β-gallium(III) oxide, Sn_Ga–N_O complex, charge +1, spin 1/2, on the Ga site with 6 O at a mean 2.00 Å and the O site with 3 Ga at a mean 1.87 Å, about Cs symmetry, nucleus: O with 3 Ga at 1.85 to 1.98 Å, 2.66 Å from the atom with the most spin by PBEsol on HSE06 geometries → isotropic ¹⁷O hyperfine coupling a -20.5 MHz, axial ¹⁷O hyperfine coupling b (A∥ = a + 2b) -15.8 MHz, quadrupole coupling eQVzz/h of ¹⁷O 4.48 MHz, net spin on the atom (in its Voronoi cell) 0.097 electrons